First-principles data

Within HSE06+rVV10 on r²SCAN+rVV10 geometries, individual Mo atom on a free-standing graphene membrane with one C vacancy, its 3 undercoordinated neighbours replaced by N (remark: not checked against measurements; leaving the opening costs more) is found to have a permeation barrier across the sheet, referenced to the landing site of 2.81 eV.
lone titanium atom on a free-standing one-layer 1H-WS2 membrane with one vacant S column (two S atoms missing) was studied in r²SCAN+rVV10 (remark: not checked against measurements), where its permeation barrier across the sheet, referenced to the landing site equals 4.37 eV.
one strontium atom on an unsupported, defect-free monolayer of 1T-HfSe2 was studied in rev-vdW-DF2 on r²SCAN+rVV10 geometries (remark: not checked against measurements; may not be converged), where its permeation barrier across the sheet, referenced to the landing site equals 4.72 eV.
Within HSE06+rVV10 on r²SCAN+rVV10 geometries, single Nb adatom on a free-standing pristine InSe monolayer (remark: not checked against measurements; a trap on the path costs more to leave; the highest hop lies on one face, not in the crossing) is found to have a permeation barrier across the sheet, referenced to the landing site of 0.10 eV.
Within HSE06+rVV10 on r²SCAN+rVV10 geometries, single Au atom on free-standing monolayer 1H-MoSe2 with a V_MoSe3 vacancy complex (one Mo and three neighbouring Se, cut from the upper face) (remark: not checked against measurements; a trap on the path costs more to leave; from below, a trap on the path costs more to leave; leaving the opening costs more; this method shows no barrier at that structure) is found to have a through-sheet diffusion barrier from below, starting at the landing site of -0.03 eV.
Within r²SCAN+rVV10, individual Sb atom on a free-standing graphene membrane with one C vacancy, its 3 undercoordinated neighbours replaced by N (remark: not checked against measurements; assumes that the spin changes freely) is found to have a permeation barrier across the sheet, referenced to the landing site of 4.54 eV.
Within RPBE on r²SCAN+rVV10 geometries, one rhodium atom on an unsupported, defect-free monolayer of 1T-HfS2 (remark: not checked against measurements) is found to have a permeation barrier across the sheet, referenced to the landing site of 2.41 eV.
Within r²SCAN+rVV10, a lone F atom on a substrate-free monolayer of hexagonal BN with one vacant B site (remark: r2SCAN+rVV10 missed the one such barrier measured; only between two bound sites, not for getting free; leaving the opening costs more) is found to have an activation energy for crossing the sheet from the site where it lands of 0.93 eV.